Computed values

| Crystal | System | Functional | Remark | E(0/-1) − E_V, with E_V of GaN [eV] | E(-1/-2) − E_V, with E_V of GaN [eV] | E(-2/-3) − E_V, with E_V of GaN [eV] |
|---|---|---|---|---|---|---|
| Ga vacancy near the interface of Al2O3 on GaN(0001) | in GaN, 6.1 Å from interface 1 (GaN (0001), Ga face, against Al2O3), 4 N neighbours | HISS | one site in one model; the same calculation in HSE06 missed its lab check | 1.67 | 2.28 | 2.69 |